At the TM level, Sr$_{4}$MoWO$_{8}$ (space group Cmmm) (remark: doubtful: the cell and its end members may not have kept one structure) shows a ΔE$_{mix}$ vs. I4/mmm Sr$_{2}$MoO$_{4}$ and I4/mmm Sr$_{2}$WO$_{4}$ of -18.92 meV/atom.